DFT results

crystal, symmetry, case, functional, volume change [%]
In7GaSb5As3, P3m1, at 4 GPa, DFT-r2SCAN, -6.905
Ti3NbC2N2, "R-3m, rhombohedral", 9 GPa, DFT-r2SCAN, -2.908
NiCo5Ge3, "P6_3/mcm, hexagonal", 4 GPa, DFT-PBEsol, -1.721
SnCl2F, I4/mmm, at 4 GPa, DFT-HSE06, -8.644
NbF5, "P4/n, tetragonal", 6 GPa, HSE06+D3, -18.55
Au5Cu3, "I4mm, tetragonal", 2 GPa, DFT-r2SCAN, -1.250
SnZn4Se5, "I4/mmm, tetragonal", 15 GPa, DFT-r2SCAN, -13.94
Ba2CuO2F2, "I4/mmm, tetragonal", 4 GPa, DFT-r2SCAN, -4.033
Fr2NiH4, "I4/mmm, tetragonal", 4.5 GPa, DFT-HSE06, -20.90
Ca3HfTiO7, "I4mm, tetragonal", 16 GPa, DFT-r2SCAN, -8.190
Zn2SSe, R3m, at 1.5 GPa, DFT-r2SCAN, -1.975
ordered Na0.5Li0.5Sn2Cl5, "I422, tetragonal", 4 GPa, DFT-r2SCAN, -14.00
SrRuO3, "P6_3mc, hexagonal", 10 GPa, DFT-r2SCAN, -10.04
ordered SrHf0.5Ti0.5O3, "P4/mmm, tetragonal", 2.5 GPa, DFT-HSE06, -1.317
Ba2CuSi2O7, P-421m, at 4 GPa, DFT-HSE06, -3.981
CB4Cl6O, "R3m, rhombohedral", 1.5 GPa, HSE06+D3, -13.60
Fe3CoPdMn, "P3m1, trigonal", 5 GPa, DFT-r2SCAN, -3.082
W3VS6Se2, "P3m1, trigonal", 2 GPa, r2SCAN+D3(BJ), -3.701
NbMoSe4, R3m, at 4 GPa, r2SCAN+D3(BJ), -6.904
MoH3F3, "R3m, rhombohedral", 4 GPa, HSE06+D3, -3.891
infinite-layer LaNiO2, -, 10 GPa, DFT-r2SCAN, -5.546
Fe3InSn2, P6/mmm, at 4 GPa, DFT-PBEsol, -2.976
Ti3Ni4, "R-3, rhombohedral", 12 GPa, DFT-r2SCAN, -5.696
In5GaP2As4, "P4mm, tetragonal", 3 GPa, DFT-r2SCAN, -3.600